formula, symmetry, case, functional, electronic density of states near the Fermi level (within about 0.4 eV) [states/eV per atom]
PtSnS3Te, P3m1, "P substituting for S (P_S) (site 2 of 3), 1 out of 12", revTPSS, 0.321